First-principles data

Within r2SCAN + dilute-defect thermodynamics with r2SCAN vibrations, an aluminum interstitial in Al-Sc compound Al2Sc in Fd-3m (Al interstitial sharing a Sc site with the Sc atom, Al-Sc axis ≈ ⟨1-11⟩) (remark: not checked against measurements) is found to have a log10 of the equilibrium defect concentration per lattice site at 400 °C in the stoichiometric crystal of -26.8, a log10 of the equilibrium defect concentration per lattice site at 400 °C with 0.2 at.% excess Al of -24.0 and a log10 of the equilibrium defect concentration per lattice site at 400 °C with 0.2 at.% excess Sc of -29.5.

the gas-phase reaction MnCp(CO)2(NCMe) → MnCp(CO)2 + MeCN (NCMe: acetonitrile) was studied in a collision-limit estimate on r2SCAN-D4//PBE0-D3(BJ) (remark: not checked against measurements; a ground state's spin is unsure), where its log10 of an upper bound on the high-pressure rate constant in s⁻¹ at 200 °C equals 3.8, its log10 of an upper bound on the high-pressure rate constant in s⁻¹ at 300 °C equals 6.5 and its log10 of an upper bound on the high-pressure rate constant in s⁻¹ at 400 °C equals 8.3.

gaseous AgI (name: silver monoiodide) was studied in PBE0-D3(BJ)//ωB97X-D3(BJ) (remark: not checked against measurements), where its adiabatic electron affinity (AEA) equals 1.57 eV.

Within HISS, F_O in low-density a-InGaZnO4 (4.75 g/cm³) (3-fold O site, pre-defect distances 1.83/1.85 Å to Ga and 1.90 Å to Zn) (remark: a learned potential made the glass; not checked against measurements; one site in one model) is found to have a reaction energy Er for occupying the vacant O site from ½F2 (charge state going from 0 to +1, electron chemical potential at the CBM, negative if downhill) of -4.31 eV and a reaction energy Er for occupying the vacant O site from ½F2 (charge state going from +2 to +1, electron chemical potential at the CBM, negative if downhill) of -5.70 eV.

Within LAK on r2SCAN geometries, an In atom (neighbours O at 2.07, 2.14, 2.14, 2.21 and 2.31 Å; nearest metal Ga at 2.96 Å; 5.26 Å from the defect) at an O vacancy (charge +1; the missing O was bonded to 1 In, 2 Ga and 1 Zn; nearest metals Ga at 1.8 Å, In at 1.9 Å, Ga at 2.1 Å, Zn at 2.5 Å and Zn at 3.5 Å) in non-crystalline In–Ga–Zn oxide with [In]:[Ga]:[Zn] = 1:2:1 (remark: not checked against measurements; a learned potential made the glass; the isotropic part lacks core polarization; this form is never the stable one in HSE06) is found to have an A_iso(¹¹⁵In) of 103 MHz, a principal hyperfine parameter Aii of ¹¹⁵In (smallest in magnitude) of 100 MHz, a principal ¹¹⁵In hyperfine coupling constant of intermediate magnitude of 100 MHz and an A_max(¹¹⁵In) (hyperfine principal value of largest magnitude) of 108 MHz.

C on O's site next to interstitial Cu in monoclinic HfO2 in P21/c (in its lowest form at each charge) was studied in DFT-HSE06 (remark: not checked against measurements), where its relaxation volume in charge state -1 with the Fermi level at the valence band maximum equals 12.2 Å³, its relaxation volume of the defect with charge -1, electron chemical potential at the CBM equals 12.2 Å³, its slope of defect formation energy vs. (001) biaxial tensile strain, charge state -1, Fermi level at VBM equals -213 meV/% and its strain derivative of the defect formation energy under uniaxial tension along [100], charge state -1, Fermi level at the VBM equals -121 meV/%.

The reaction GeCl4(g) → GeCl3* + Cl* (dissociative adsorption) at two bonded surface atoms (bare Si and bare Si) on Si(110) with H termination away from the reaction site (surface cell area 1.25 nm²) was studied in RPBE//r2SCAN+rVV10 (remark: not checked against measurements), where its binding energy before reaction (negative if bound) equals 0.23 eV and its overall reaction energy, from the separated reactants to the product equals -1.75 eV.

the yttrium gold germanide YAuGe in P63mc (r2SCAN-optimized geometry) was studied in DFT-PBEsol, where its average Fermi velocity equals 3.72 ×10⁵ m/s.

Within PBEsol ΔSCF on r2SCAN+rVV10 geometries, an F atom (bonded to Al of the surface; one of 2 alike) of reacted SiF2 (split into Si (on O) and 2 × F (on Al)) on bare α-Al2O3(0001) (coverage 0.73 per nm²) (remark: not checked against measurements; other products may be lower) is found to have a ΔBE(F 1s) vs. F bonded to Si in SiF2(g) of -4.22 eV.

Within r2SCAN+rVV10, Co_6 cluster adsorbed on Ta(110) (most stable 3D or vertical isomer) is found to have a shortest Co-Co distance in the cluster of 2.30 angstrom, a closest contact with a surface Ta atom of 2.43 angstrom, a net Bader charge of the cluster of -2.25 e, a ms of the cluster (Hirshfeld, net) of 10.4 μ_B and a cluster/support interaction energy with the isolated cluster kept at its adsorbed geometry (positive for attraction) of 16.27 eV.

Within HSE06-D3(BJ)//r2SCAN+rVV10, the etch step (*O)Si(OH)3 + HCOOH(g) → *OH + Si(OCHO)(OH)3(g) (HCOOH breaking the last Si-O back bond; once the site has reacted with 1 H2O) on hydroxylated α-quartz SiO2(0001) with 9.7 geminal silanols per nm² (surface unit cell of 1.44 nm²) (remark: not checked against measurements) is found to have an initial-state adsorption energy E_ads (negative values indicate binding) of -0.77 eV, a reaction energy from the separated reactants to the separated products of 0.95 eV, a reaction energy before product desorption, relative to the separated reactants of -0.22 eV and a ΔE_des of the gaseous product of 1.17 eV.

Au (gold) in Fm-3m (pure shear stress on the (111) plane in the [11-2] direction) was studied in DFT-r2SCAN (remark: not checked against measurements; so low a stress is rough, and there may be a later peak), where its engineering shear strain at peak shear stress equals 8.8 %.

Within rev-vdW-DF2, the band of the O-H stretch of OH bonded to three Zn (6 modes per cell) on ZnO(0001) (wurtzite, hydroxylated, bridging OH 5.6/nm²) (1.1 nm² supercell) (remark: such values missed their lab check in r2SCAN+rVV10; the slab has an unscreened polarization field) is found to have an intensity-weighted mean harmonic frequency of 3668 1/cm.

the gas-phase reaction InHEt2 → InEt2 + H was studied in ωB97M(2)//PBE0-D3(BJ) (remark: not checked against measurements), where its enthalpy of bond dissociation at 298 K equals 295.6 kJ/mol.

A Ga atom (bonded to 6 O at 1.92 to 2.04 Å) in non-crystalline In–Ga–Zn oxide with [In]:[Ga]:[Zn] = 1:4:1 (no defects, quench #2) was studied in HSE06 on r2SCAN geometries (remark: such values missed their lab check; a learned potential made the glass), where its gallium-71 quadrupolar coupling C_Q equals -6.7 MHz.

Within HSE06 on r2SCAN geometries, an In atom (neighbours O at 2.09, 2.11, 2.12 and 2.17 Å; nearest metal In at 3.16 Å; 2.32 Å from the defect) with the most spin in its sphere at an O vacancy (charge +1; the missing O was bonded to 3 In and 1 Zn; nearest metals In at 2.2 Å, In at 2.3 Å, Zn at 2.6 Å, In at 2.6 Å and Ga at 3.3 Å) in non-crystalline In–Ga–Zn oxide with [In]:[Ga]:[Zn] = 4:1:1 (remark: not checked against measurements; a learned potential made the glass; it may ionize in a larger cell; this method's Ga and In couplings were 30 to 70% too small in two measured radicals; the isotropic part lacks core polarization; this form is never the stable one in HSE06) is found to have an A_iso(¹¹⁵In) of 2363 MHz, a principal hyperfine parameter Aii of ¹¹⁵In (smallest in magnitude) of 2317 MHz, a principal ¹¹⁵In hyperfine coupling constant of intermediate magnitude of 2320 MHz and an A_max(¹¹⁵In) (hyperfine principal value of largest magnitude) of 2452 MHz.

CH3CH2CH2CH2* on Ru(10-15) was studied in rev-vdW-DF2 (remark: this method missed its lab check), where its formation energy with CH4(g) and H2(g) as reference states equals 1.47 eV.

Within DFT-r2SCAN, the V-Co compound V3Co in Pm-3n is found to have a lattice parameter a of 4.615 angstrom. Measurements on it find a = 4.681 Å (A15).

gaseous CrOBr3⁻ (triplet, anion of: tribromooxochromium) was studied in ωB97X-D3(BJ), where its d(Cr–O) equals 1.537 angstrom, its center–ligand internuclear distance R(Cr–Br) equals 2.370 angstrom, its bond angle ∠(Br–Cr–Br) equals 106 deg and its angle between the Cr–Br and Cr–O bonds equals 112 deg.

the vapor-phase oxidative addition (OA) step Ru(C6H6) + CH3OH → RuH(C6H6)(CH3O) was studied in PBE0-D3(BJ)//ωB97X-D3(BJ) (ωB97X-V for some structures) (remark: the same calculation in ωB97M-V missed its lab check on activation energies), where its activation enthalpy ΔH‡ at 298 K for the singlet pathway from isolated reactants equals -2.4 kJ/mol.

The reaction Ge2H5* → GeH2* + GeH3* (decomposition of an adsorbed fragment; the group's GeH3 moves to a surface Ge atom that is three or more bonds from its site, and its Ge atom bonds to a surface Ge atom that is bonded to its site) at the two atoms of one dimer (Ge-Ge2H5 and Ge-H) on otherwise unpassivated Si(001)-(2×1) with Ge in the topmost layer (surface cell area 2.36 nm²) was studied in transition-state theory on r2SCAN+rVV10 (remark: this method missed its lab check on barriers; a lower path may exist; other bonds change too), where its log10 of the rate coefficient for crossing the barrier, in s⁻¹, at 400 °C equals -2.8, its log10 of the rate coefficient for crossing the barrier, in s⁻¹, at 600 °C equals 1.1, its log10 of the rate coefficient for crossing the barrier, in s⁻¹, at 800 °C equals 3.5 and its log10 of the rate coefficient for crossing the barrier, in s⁻¹, at 1000 °C equals 5.2.

Within r2SCAN+rVV10, atomic fluorine on the bare Cu(110) surface (θ = 0.93 nm⁻²) (remark: this method missed its lab check) is found to have an electronic adsorption energy ΔE_ads, exothermic negative of -4.37 eV and an energy of adsorption from half an isolated F2 molecule of -3.51 eV.

Within DFT-r2SCAN, diffusion of the interstitial O along the coincidence interface of Al3Sc(111) with Ta-terminated WC-type TaN(0001) (commensurate 1:4 interface supercell, rotated 0°, TaN strained -1.6%/-1.6%) (remark: this method missed its lab check; an idealized interface) is found to have a segregation energy referenced to the identical defect in bulk Al3Sc (negative values favor segregation) of -0.22 eV.

Within transition-state theory on optB88-vdW//r2SCAN+rVV10 (no better than guessing on published processes), the initial uptake of MoCl5 after the inhibitor methanesulfonic acid (100 Pa; a full layer wherever it stays) on bare Mo(110) versus amorphous Si3N4 with 4.3 NH2 and 4.3 NH per nm² (precursor gas at 10 Pa) (remark: r2SCAN+rVV10 missed its lab check on sticking probabilities; first steps on ideal surfaces, not a film's selectivity; one patch of a glass that a learned potential made; the limits are for a further step that takes 1 s or no time; the slab has a lower form; this approach missed its lab check on selectivity; uptake on Mo(110) is rough; uptake on Si3N4 is rough) is found to have a log10 uptake-rate ratio, Mo(110) over Si3N4, at 250 °C (lower bound) of 0.7, a log10 uptake-rate ratio, Mo(110) over Si3N4, at 400 °C (lower bound) of -2.2, a log10 uptake-rate ratio, Mo(110) over Si3N4, at 550 °C (lower bound) of -4.0, a log10(uptake rate on Mo(110) / uptake rate on Si3N4) at 250 °C, upper limit of 12.7, a log10(uptake rate on Mo(110) / uptake rate on Si3N4) at 400 °C, upper limit of 10.1 and a log10(uptake rate on Mo(110) / uptake rate on Si3N4) at 550 °C, upper limit of 8.4.

A surface W atom (bonded to 2 H and 10 W, and to C and Hf of the adsorbate; 0.1 Å above the adsorbate-free surface's top heavy atom) beside reacted HfCp2Cl2 (split into C10H9ClHf (on W), H (on W) and Cl (on W)) on adsorbate-free W (110) facet (θ = 0.88 nm⁻²) was studied in RPBE ΔSCF on r2SCAN+rVV10 geometries (remark: its lab check passed, but had no case like this; other products may be lower), where its W 4f7/2 core-level binding energy relative to EF (calibrated against one experimental peak) equals 31.41 eV and its ΔBE(W 4f7/2) vs. the substrate peak equals 0.02 eV.

Within ωB97M-V/SMD//B3LYP-D4, the aqueous reaction HF + H6F2O4Si4 (SMILES F[Si]1(F)O[SiH2]O[SiH2]O[SiH2]O1) → SiF3(OSiH2OSiH2OSiH2OH) (un-ionized molecules at 1 M in pure water, without explicit solvation) (remark: checked against only a few measurements; the continuum hydrates HF too weakly) is found to have a free-energy change ΔG from reactants to products at 25 °C of 8.8 kJ/mol and a reaction energy (electronic, no ZPE or thermal corrections) of -31.6 kJ/mol.

Ni interstitial in a-SiO2 (Fermi level in the centre of the gap) was studied in PBEsol on r2SCAN geometries (remark: not checked against measurements; a learned potential made the glass), where its thermodynamically stable charge state equals 1 e.

Within harmonic transition-state theory on rev-vdW-DF2, the reaction Ti(N(CH3)2)2NCl* → Ti(N(CH3)2)2N* + Cl* on N/Ti-terminated TiN(100) (remark: this method missed its lab check on barriers) is found to have a log10 of the forward rate coefficient in s⁻¹ at 200 °C of 4.1, a log10 of the forward rate coefficient in s⁻¹ at 300 °C of 5.7, a log10 of the forward rate coefficient in s⁻¹ at 400 °C of 6.8 and a log10 of the reverse reaction rate per site in s⁻¹ at unit coverages and 300 °C of 9.3.

Within rev-vdW-DF2//r2SCAN+rVV10, the reaction Ga* + 3 F* + Al(CH3)3(g) → Ga vacancy + GaF2(CH3)(g) + AlF(CH3)2(g) at a top Ga atom (originally bonded to 5 F) on amorphous GaF3 (1.39 nm² cell) (remark: r2SCAN+rVV10 missed its lab check on which materials etch; one site of one small amorphous model) is found to have an energy change of the overall reaction per etched atom of 0.82 eV.

Within rev-vdW-DF2, the Rh(211) surface reaction between an adsorbed hfac ligand and NH3* that produces H(hfac)* and NH2* (Hhfac: hexafluoroacetylacetone (enol), hfac: hexafluoroacetylacetonate) is found to have a breaking N-H bond distance at the TS of 1.43 angstrom, a length of the forming O-H bond in the transition state of 1.16 angstrom, a magnitude of the TS imaginary frequency with the slab atoms held fixed of 976 1/cm, a Bader charge on the adsorbate in the transition state (net) of -1.08 e and a ΔE_ZPE‡ for the forward reaction of -0.14 eV.

the first transition state in the aqueous cleavage of the Si-C bond of Si(OH)3-CH3 (a cluster model of a low-k organosilicate) by OH⁻ with N(CH3)4⁺ (3 further explicit waters, etchant at 1 mol/L, its parts already together, associative path; at this point: Si-O forms) was studied in ωB97M-V/SMD//B3LYP-D4, where its Wiberg bond index (WBI) for the Si-C bond to the departing group equals 0.79, its intrinsic atomic orbital (IAO) charge on the Si center equals 1.78 e, its IAO-derived partial atomic charge on the C being displaced equals -0.92 e and its Wiberg bond index (WBI) for the incipient Si–O bond equals 0.23.

Within ωB97X-D3(BJ), the gas-phase oxidative addition Ir(acac)(CO) + NH3 → IrH(acac)(NH2)(CO) (acac: acetylacetonate) (remark: a species has a lower, rearranged form) is found to have a Hirshfeld atomic charge q(Ir) in the product of 0.25 e.